DFT results

r2SCAN run on WTi₃Si₄ (No. 25), uniaxial strain ∥ [001]: -0.5% finished: d_max from Si to its first coordination shell = 3.014 Å, average lateral strain = 0.166 %
PBE+D3(BJ) run on Na₃Ba₃BiP₂ (No. 174), +5.4% shear, axes [0001] and [112̄0] finished: theoretical minimum direct band gap = 0.500 eV
r2SCAN run on CuAlTi2O6 (R3), +2.4% biaxial strain in the (0001) plane, other dimensions held finished: strain-induced change in total energy = 18.58 meV/atom, avg. in-plane stress (+ = tension) = 12.05 GPa
HSE03 run on ordered Sn₀.₅Ge₀.₅Te (No. 8) (remark: doubtful: the step to a band edge, which was taken from another method's bands, may not hold here) finished: theoretical minimum direct band gap = 0.425 eV
LDA run on ordered Zr₀.₅Hf₀.₅N (No. 123) finished: DOS within ~0.2 eV of EF = 0.287 states/eV per atom, average band velocity magnitude at EF = 10.86 10⁵ m/s, G_VRH = 174.1 GPa, VRH Young's modulus = 436.1 GPa, C11 = 521.3 GPa, C12 = 251.0 GPa
r2SCAN run on Na₂Be₂O₃ (No. 14), +1.12% shear, axes [001] and [010] (remark: without LO-TO splitting) finished: highest phonon wavenumber at q = 0 (without LO–TO splitting) = 841 cm⁻¹
PBE+SOC run on ZrMoN2 (P-3m1), at 5 GPa (remark: doubtful) finished: DOS within ~0.2 eV of EF = 0.308 states/eV per atom
PBEsol run on cesium thallium trichloride (No. 221) finished: DOS within ~0.2 eV of EF = 0.204 states/eV per atom